First-principles data

Crystal	Symmetry	System	Theory	Remark	Result
Ni3N	P6322	Pt substituting for Ni, 1 in 18	r²SCAN-L	-	density of states within about 0.4 eV of the Fermi level 0.706 states/eV per atom
SrRhPF	P4/nmm	substitutional In on the Rh site, site fraction 1/8	r²SCAN+SOC	-	density of states within about 0.4 eV of the Fermi level 0.350 states/eV per atom
Nb<sub>3</sub>WS<sub>8</sub>	Cm	substitutional Ta on the Nb site (site 2 of 3), site fraction 1/9	rVV10	-	density of states within about 0.4 eV of the Fermi level 0.561 states/eV per atom
MgTi<sub>5</sub>N<sub>6</sub>	C2/m	substitutional Bi on the Ti site (site 1 of 3), site fraction 1/15	DFT-PBEsol	-	density of states within about 0.4 eV of the Fermi level 0.312 states/eV per atom
Sr<sub>2</sub>AgSn<sub>5</sub>	I4mm	neutral interstitial H, simulation box of 32 atoms	HISS	-	density of states within about 0.4 eV of the Fermi level 0.321 states/eV per atom
TaMn<sub>4</sub>Al<sub>3</sub>	P4/mmm	-	SOGGA	-	density of states within about 0.4 eV of the Fermi level 0.891 states/eV per atom; spin polarisation near the Fermi level -54.76 %; largest spin moment on one atom 2.258 μB
TiMo<sub>2</sub>NbS<sub>8</sub>	Imm2	-	GAM	-	density of states within about 0.4 eV of the Fermi level 0.240 states/eV per atom; spin polarisation near the Fermi level 38.56 %; largest spin moment on one atom 0.426 μB
Ag<sub>3</sub>SnSe<sub>3</sub>	R-3	substitutional Ge on the Sn site, site fraction 1/4	optB86b-vdW	doubtful: the cells may differ in a second way, such as a distortion that only some of them made, so their differences needn't come from the stated change	density of states within about 0.4 eV of the Fermi level 0.277 states/eV per atom